{"formula": "Ti substituting for Mo at the coincidence interface of tetragonal MoSi2(110) with Ti-terminated TiN(111)", "case": "areal solute density 1/0.71 nm⁻², commensurate 4:9 surface cells, θ = 0.1°, ε(TiN) = 0.9%, 0.6%", "xc": "DFT (PBEsol)", "remark": "the same calculation in r2SCAN missed its lab check; an idealized interface, with no sites tried inside the TiN; the conductor would break within itself first", "Rice-Wang strengthening energy per solute atom (positive = strengthening, negative = embrittling), solute remaining on the MoSi2 surface [eV]": -0.66}
{"formula": "Rh segregated at the Σ5 (310)[001] symmetric tilt grain boundary in fcc Cu", "case": "A = 0.81 nm² per solute", "xc": "DFT (r2SCAN)", "remark": "only its sign was checked against measurements", "ΔW_sep per solute atom (Rice-Wang), as-cleaved solute site, negative for embrittlement [eV]": 0.71, "work of separation with solute minus that without, per area (solute not moved to another surface site after cleavage) [J m-2]": 0.14}
{"formula": "F at the coincidence-type interphase boundary between (111)-oriented Cu and (0001)-oriented, Ta-terminated trigonal Ta2N", "case": "areal solute density 1/0.72 nm⁻², commensurate 13:9 surface cells, θ = 13.9°, ε(Ta2N) = -1.2%, -1.2%", "xc": "DFT (r2SCAN)", "remark": "this method missed its lab check; an idealized interface, with no sites tried inside the Ta2N; the conductor would break within itself first", "Rice-Wang strengthening energy per solute atom (positive = strengthening, negative = embrittling), solute remaining on the Ta2N surface [eV]": -2.81, "W_sep(segregated) − W_sep(clean) per unit area, solute on the Ta2N fracture surface [J m-2]": -0.63}
{"formula": "Co segregated to the coincidence interface between Cu(111) and Ti(0001)", "case": "solute coverage 1 atom per 0.66 nm², 4:3 coincidence cell, 30° rotation, Ti strained -0.6% and -0.6%", "xc": "DFT (r2SCAN)", "remark": "this method missed its lab check; an idealized interface, with no sites tried inside the Ti; the conductor would break within itself first", "solute-induced change in the work of separation per solute atom in the Rice-Wang model, solute on the Ti side after fracture (negative = embrittling) [eV]": 0.04, "W_sep(segregated) − W_sep(clean), solute on the Ti free surface [J m-2]": 0.01}
{"formula": "ruthenium segregated at the Ir(111)∥TiN(001) coincidence interface", "case": "areal solute density 1/1.02 nm⁻², commensurate 16:11 surface cells, θ = 4.3°, ε(TiN) = 3.6%, 0.3%", "xc": "RPBE", "remark": "the same calculation in r2SCAN missed its lab check; an idealized interface, with no sites tried inside the TiN", "Rice-Wang strengthening energy per solute atom (positive = strengthening, negative = embrittling), solute remaining on the TiN surface [eV]": 2.96}
{"formula": "Pt at the coincidence interface of Cu(111) with cubic (3C) SiC(111) terminated by Si", "case": "areal solute density 1/0.72 nm⁻², commensurate 13:9 surface cells, θ = 13.9°, ε(SiC) = -1.4%, -1.4%", "xc": "DFT (PBEsol)", "remark": "the same calculation in r2SCAN missed its lab check; an idealized interface, with no sites tried inside the SiC; the conductor would break within itself first; includes a transfer of charge that parted faces wouldn't have", "Rice-Wang strengthening energy per solute atom (positive = strengthening, negative = embrittling), solute remaining on the SiC surface [eV]": -0.39}
{"formula": "nickel at the coincidence-lattice interface between Mo(110) and the N-terminated (000-1) face of wurtzite-structure AlN", "case": "areal solute density 1/0.84 nm⁻², commensurate 6:5 surface cells, θ = 19.5°, ε(AlN) = 1.4%, -0.6%", "xc": "DFT (PBEsol)", "remark": "the same calculation in r2SCAN missed its lab check; an idealized interface, with no sites tried inside the AlN; includes a transfer of charge that parted faces wouldn't have", "Rice-Wang strengthening energy per solute atom (positive = strengthening, negative = embrittling), solute remaining on the AlN surface [eV]": -0.74}
{"formula": "interfacial Sn in Mo(110)/bcc Ta(110) matched in a coincidence cell", "case": "solute coverage 1 atom per 0.63 nm², 9:8 coincidence cell, 19.5° rotation, Ta strained 1.1% and 1.1%", "xc": "DFT (r2SCAN)", "remark": "this method missed its lab check; an idealized interface, with no sites tried inside the Ta; an atom of the conductor has entered the other material", "solute-induced change in the work of separation per solute atom in the Rice-Wang model, solute on the Ta side after fracture (negative = embrittling) [eV]": -2.50, "W_sep(segregated) − W_sep(clean), solute on the Ta free surface [J m-2]": -0.63}
{"formula": "Sn-for-Si substitution at the Ru(0001)/Si-terminated CoSi2(111) CSL interface", "case": "solute coverage 1 atom per 0.86 nm², 7:13 coincidence cell, 5.2° rotation, Ru strained 2% and 2%", "xc": "DFT (PBEsol)", "remark": "the same calculation in r2SCAN missed its lab check; an idealized interface, with no sites tried inside the Ru; the conductor would break within itself first", "Rice-Wang strengthening energy per solute atom (positive = strengthening, negative = embrittling), solute remaining on the CoSi2 surface [eV]": -1.24}
{"formula": "Ge at the Mo(110)/TiN(111) coincidence interface with N-terminated TiN", "case": "areal solute density 1/0.98 nm⁻², commensurate 14:13 surface cells, θ = 0.8°, ε(TiN) = 0.2%, -2.7%", "xc": "DFT (r2SCAN)", "remark": "this method missed its lab check; an idealized interface, with no sites tried inside the TiN; the fracture surfaces are metastable", "Rice-Wang strengthening energy per solute atom (positive = strengthening, negative = embrittling), solute remaining on the TiN surface [eV]": -1.52, "W_sep(segregated) − W_sep(clean) per unit area, solute on the TiN fracture surface [J m-2]": -0.25}
{"formula": "Al on the Ni sublattice at the coincidence-matched interface of Si-terminated NiSi2(111) and N-terminated TiN(111)", "case": "areal solute density 1/0.88 nm⁻², commensurate 7:12 surface cells, θ = 10.9°, ε(TiN) = -2.8%, -2.8%", "xc": "RPBE", "remark": "the same calculation in r2SCAN missed its lab check; an idealized interface, with no sites tried inside the TiN; the conductor would break within itself first; the fracture surfaces are metastable", "Rice-Wang strengthening energy per solute atom (positive = strengthening, negative = embrittling), solute remaining on the NiSi2 surface [eV]": -1.22}
{"formula": "Na solute at the Σ5(210)[001] STGB in bcc Mo", "case": "A = 0.89 nm² per solute", "xc": "DFT (PBEsol)", "remark": "only its sign in r2SCAN was checked against measurements", "solute-induced change in the work of separation per solute atom in the Rice-Wang model, lowest-energy site on either fracture surface (negative = embrittling) [eV]": -3.61}
{"formula": "P segregated to the coincidence interface between Mo(110) and Ti(0001)", "case": "solute coverage 1 atom per 1.05 nm², 15:14 coincidence cell, 0.4° rotation, Ti strained 1.4% and -0.6%", "xc": "DFT (r2SCAN)", "remark": "this method missed its lab check; an idealized interface, with no sites tried inside the Ti; the partner has distorted; the host has moments that may be an artifact", "solute-induced change in the work of separation per solute atom in the Rice-Wang model, solute on the Mo side after fracture (negative = embrittling) [eV]": 0.30, "W_sep(segregated) − W_sep(clean), solute on the Mo free surface [J m-2]": 0.05}
{"formula": "Ru replacing Ni at the coincidence-site interface joining the (110) face of NiAl to the (110) face of body-centred cubic Ta", "case": "solute coverage 1 atom per 0.70 nm², 2:3 coincidence cell, 0° rotation, Ta strained 0.1% and 0.1%", "xc": "RPBE", "remark": "the same calculation in r2SCAN missed its lab check; an idealized interface, with no sites tried inside the Ta; the conductor would break within itself first", "solute-induced change in the work of separation per solute atom in the Rice-Wang model, solute on the Ta side after fracture (negative = embrittling) [eV]": 0.98}
{"formula": "Mg in the Σ7 (0001) twist grain boundary of HCP Ru", "case": "A = 1.33 nm² per solute", "xc": "DFT (PBEsol)", "remark": "only its sign in r2SCAN was checked against measurements", "solute-induced change in the work of separation per solute atom in the Rice-Wang model, lowest-energy site on either fracture surface (negative = embrittling) [eV]": -1.14}
{"formula": "substitutional Ru at the Cu site of the coincident-site heterointerface between Al-terminated θ-phase CuAl2(001) and a two-layer graphene stack", "case": "one solute in every 1.08 nm², 3:20 surface cells coincident, 15° twist, graphene lattice strained by 3.5% and -0.4%", "xc": "r²SCAN+rVV10", "remark": "the same calculation in r2SCAN missed its lab check; an idealized interface, with no sites tried inside the graphene", "Rice-Wang strengthening energy per solute atom (positive = strengthening, negative = embrittling), solute remaining on the CuAl2 surface [eV]": -0.02, "W_sep(segregated) − W_sep(clean) per unit area, solute on the CuAl2 fracture surface [J m-2]": 0.00}
{"formula": "W at the Mo(110)/bilayer graphene coincidence interface", "case": "one solute in every 1.12 nm², 16:22 surface cells coincident, 6.2° twist, graphene lattice strained by -0.1% and -2.6%", "xc": "rev-vdW-DF2", "remark": "the same calculation in r2SCAN missed its lab check; an idealized interface, with no sites tried inside the graphene", "segregation-induced change in the ideal work of separation per solute atom left on the graphene side (Rice-Wang, negative = embrittling) [eV]": 8.10}
{"formula": "Pd segregated at the Σ5 (310)[001] symmetric tilt grain boundary in fcc Ir", "case": "A = 0.94 nm² per solute", "xc": "DFT (PBEsol)", "remark": "only its sign in r2SCAN was checked against measurements", "ΔW_sep per solute atom (Rice-Wang), as-cleaved solute site, negative for embrittlement [eV]": -0.24}
{"formula": "Cl substituting for Co at the coincidence interface of B20 CoSi(001) with bcc Ta(110)", "case": "one solute atom per 1.15 nm², matched at 6:15 surface cells, rotated by 1°, Ta strained by 2.7% and -3.2%", "xc": "RPBE", "remark": "the same calculation in r2SCAN missed its lab check; an idealized interface, with no sites tried inside the Ta; the interface was relaxed in a higher electronic state; the host has moments that may be an artifact; the conductor would break within itself first", "solute-induced change in the work of separation per solute atom in the Rice-Wang model, solute on the Ta side after fracture (negative = embrittling) [eV]": -4.61}
{"formula": "Mg_Al at the Σ5 (310)[001] STGB in L1₂ Al3Sc", "case": "A = 1.06 nm² per solute", "xc": "DFT (PBEsol)", "remark": "not checked against measurements", "ΔW_sep per solute atom (Rice-Wang), as-cleaved solute site, negative for embrittlement [eV]": 0.05}
{"formula": "Co substitutional for Si at the C11b WSi2 (211) twin boundary", "case": "A = 0.85 nm² per solute", "xc": "RPBE", "remark": "not checked against measurements", "solute-induced change in the work of separation per solute atom in the Rice-Wang model, lowest-energy site on either fracture surface (negative = embrittling) [eV]": 1.34}
{"formula": "Al_Ni at the (111) twin boundary of MnP-type NiSi", "case": "A = 1.14 nm² per solute", "xc": "RPBE", "remark": "not checked against measurements; the cut leaves faces that lie above the crystal's plain ones", "solute-induced change in the work of separation per solute atom in the Rice-Wang model, lowest-energy site on either fracture surface (negative = embrittling) [eV]": -0.86}
{"formula": "Mg substituting for Rh at the Σ5 (310)[001] symmetric tilt grain boundary in CsCl-type RhAl", "case": "one solute atom per 0.84 nm²", "xc": "RPBE", "remark": "not checked against measurements", "solute-induced change in the work of separation per solute atom in the Rice-Wang model, lowest-energy site on either fracture surface (negative = embrittling) [eV]": -1.79}
{"formula": "Sn solute at the Σ9(114)[1-10] STGB in fcc Rh", "case": "A = 1.23 nm² per solute", "xc": "DFT (r2SCAN)", "remark": "only its sign was checked against measurements; the host has moments that may be an artifact; the fracture surfaces are metastable", "solute-induced change in the work of separation per solute atom in the Rice-Wang model, lowest-energy site on either fracture surface (negative = embrittling) [eV]": -1.19, "change in work of separation per unit area (solute at its most stable site on either fracture surface) [J m-2]": -0.16}